formula; space group; system; theory; result
RuWO₅; Amm2; (010)-plane biaxial strain: +2.25%; DFT-r2SCAN; volume 13.4 Å³/atom
MoSn3S8; R-3m; -1.2% biaxial strain in the (11-20) plane; DFT-PBE; volume 23.7 Å³/atom
Ag₃Cu₃N₂; P-4m2; -; DFT-PBE; volume 17.1 Å³/atom
GeInSbSe₄; I-4m2; -; DFT-PBEsol; volume 24.8 Å³/atom
cubic ZrO₂; -; -; DFT-PBE; energy relative to the Pca21 structure 47.18 meV/atom
BaZnOS; Cmcm; -3% uniaxial strain along [100], other dimensions held; DFT-HSE06; calculated smallest direct gap 3.894 eV
beta-KBiS₂; -; -; DFT-r2SCAN; energy of formation -0.94 eV/atom
PbSiCS; R3m; at 2 GPa; RPBE; volume 22.5 Å³/atom